DFT results

We ran PBEsol+DMFT on HfTiMnRu [F-43m] and found that its largest lasting moment of a d shell in the paramagnet is 0.527 μB, its largest instantaneous moment of a d shell is 1.947 μB and its mass enhancement of the quasiparticles is 1.393.
We ran SevenNet-0 (machine-learned potential) on LaSbO$_{4}$ [C2/c] (remark: without LO-TO splitting) and found that its top optical phonon is 668 cm-1.
We ran DFT-r2SCAN on Sc$_{2}$HfCu [P4/mmm] and found that its energy of formation is -0.1 eV/atom.
We ran SevenNet-l3i5 (machine-learned potential) on CsPbInBr6 [P312] and found that its bulk modulus is 8 GPa.
We ran HSE12 on a neutral Ti-on-Nb antisite in TiNb$_{2}$Sb [P4$_{2}$/mmc] (periodic cell with 32 atoms) and found that its density of states within about 0.4 eV of the Fermi level is 0.748 states/eV per atom.
When the (11$\bar{2}$0) surface plane of Sc$_{4}$NiCu$_{2}$Ga [R$\bar{3}$m] (11.4 Å thick film) is calculated with DFT-PBEsol, the density of states within about 0.2 eV of the Fermi level is 0.813 states/eV per atom.
When a neutral Li vacancy (next to 3 As, 1 Li and 2 Na) in Cs2NaLi3As2 [Pm] (32-atom cell, from the pure elements) is calculated with DFT-HSE06 (remark: doubtful: it includes the strain energy of another functional's geometry), the defect formation energy is 1.4 eV.
When the (10$\bar{1}$0) surface plane of Mg$_{3}$Ru$_{2}$PtSn$_{3}$ [P$\bar{6}$2m] (19.4 Å thick film) is calculated with HSE03 (remark: doubtful), the density of states within about 0.2 eV of the Fermi level is 0.367 states/eV per atom.
When a neutral Mn-site vacancy (site 1 of 3) in Mn$_{3}$Fe$_{6}$CoPt$_{2}$ [Pmm2] (48-atom simulation cell, with respect to the elemental phases) is calculated with DFT-PBEsol (remark: doubtful), the defect formation energy is 2.4 eV.
We ran vdW-DF2 on Ti$_{4}$Ir$_{2}$Co [R$\bar{3}$m] and found that its calculated band gap is 0.0 eV.
We ran DFT-r2SCAN on Mg4YAu5 [P4/mmm] and found that its lattice constant a is 3.332 Å and its lattice constant c is 16.74 Å.
We ran r²SCAN+SOC on neutral interstitial H in Nb$_{3}$W$_{5}$ [Im$\bar{3}$m] (Nb-rich environment, 32 atoms per supercell) (remark: doubtful: it includes the strain energy of another functional's geometry) and found that its defect formation energy is 0.1 eV.